(100)-oriented MgTl₂SiTe₄ surface [I4̄2m], film thickness 4.2 Å by DFT (LDA) → ionization potential 5.50 eV
Ca3Ag2Zn [Cmmm] by hybrid DFT (HSE06) → density of states within about 0.4 eV of the Fermi level 0.621 states/eV per atom
FeC6Sn2N6 [P-3], sheet, 1 layer by HSE12s+SOC (remark: doubtful: the result may have an error that comes from the set-up or the analysis) → mean electron effective mass 5.93 electron masses
ordered GaP₀.₆As₀.₄ [Cm], point defect Ge(As) (site 2 of 2), 1/6 substitution by DFT (r2SCAN) → lattice constant a 13.03 Å, lattice constant b 3.894 Å, lattice constant c 9.601 Å, mean distance from the doped site to its 4 nearest neighbours 2.414 Å, change in volume per atom 0.103 %
BaSrPdAg intermetallic [F4̄3m] by DFT-PBEsol → volume 27.9 Å³ per atom
Rb2TeCl2Br4 [I4/m], (101) surface, 18.3 Å film by HSEsol+SOC → electron affinity 3.79 eV
V3MnGa2C2 [P3m1], Pb substituting for Ga (next to 6 Ga and 6 V), 25% Pb by PBEsol+DMFT → largest lasting moment of a d shell in the paramagnet 1.050 μB, largest instantaneous moment of a d shell 2.168 μB
K₂NaSbO₄ [I4̄], neutral point defect V(K) (site 2 of 2), periodic cell with 32 atoms by DFT-PBEsol → net spin moment of the cell 1 μB, largest spin moment on one atom 0.075 μB
PtCuAl4 [C2/m], (100) surface, 20.2 Å film by hybrid DFT (HSE06) (remark: doubtful: it includes the strain energy of another functional's geometry) → surface energy 1.34 J/m²
Ca₄In₃ intermetallic [R3̄] by hybrid DFT (HSE06) → calculated band gap 0.00 eV
magnesium molybdenum oxide Mg₃MoO₆ [R3] by DFT (r2SCAN) → calculated widest gap near the Fermi level 2.815 eV, calculated gap between filled and empty levels 2.815 eV
(100)-oriented CdHg₂SSe₂ surface [Cmc2₁], film thickness 6.4 Å by DFT (r2SCAN) → ionization potential 6.06 eV
Fe3Co5 [P3m1], (11-20) surface, 4.9 Å film by hybrid DFT (HSE06) (remark: doubtful: the cells may differ in a second way, such as a distortion that only some of them made, so their differences needn't come from the stated change) → density of states within about 0.2 eV of the Fermi level 0.199 states/eV per atom, spin polarisation near the Fermi level -12.87 %, largest spin moment on one atom 3.314 μB
Ca₃Pd₂Ag intermetallic [P4/mmm], (110) facet, film thickness 5.0 Å by DFT-PBEsol → work function 2.64 eV
strontium nickel fluoride SrNi₂F₆ [P3̄1m], (112̄0) facet, film thickness 7.8 Å by r2SCAN+rVV10 (remark: doubtful: it includes the strain energy of another functional's geometry) → surface energy 0.85 J/m²
ordered Ga₀.₅Al₀.₅As [P3m1], neutral point defect V(Al) (site 3 of 3), 36 atoms per supercell, pure elements as reference by DFT (r2SCAN) → formation energy 4.44 eV
In₃Al₃P₅Sb [P3m1], point defect Pb(Al) (site 2 of 3), 1/12 substitution by DFT (r2SCAN) → lattice constant a 4.103 Å, lattice constant c 20.41 Å, mean distance from the doped site to its 4 nearest neighbours 2.789 Å, change in volume per atom 1.791 %
LaScAl4 [F-43m] by hybrid DFT (HSE06) (remark: doubtful: it includes the strain energy of another functional's geometry) → formation energy -0.50 eV per atom
Sc₃RhAl₃Sn₂ intermetallic [P6̄2m], (101̄0) facet, film thickness 12.0 Å by hybrid DFT (HSE06) → density of states within about 0.2 eV of the Fermi level 0.326 states/eV per atom
NiSiO₃ [C2/c] by DFT (r2SCAN) → largest spin moment on one atom 1.718 μB
AsNbO4 [Pc], neutral O vacancy (site 2 of 4), 24-atom cell, from the pure elements by DFT (r2SCAN) → formation energy 4.63 eV
magnesium scandium chromium sulfide MgScCrS₄ [Imma], point defect Hf(Sc), 1/4 substitution by hybrid DFT (HSE06) (remark: doubtful: the run may have ended in a false, metastable or unconverged electronic or spin state) → substitution energy 1.43 eV
Th3P4-type Th₃As₄, point defect Y(Th), 1/12 substitution by hybrid DFT (HSE06) (remark: doubtful: it includes the strain energy of another functional's geometry) → substitution energy 0.76 eV
(101̄0)-oriented MgZn2-type TiZn₂ surface, film thickness 8.6 Å by DFT-PBEsol → net magnetic moment 0.43 μB per atom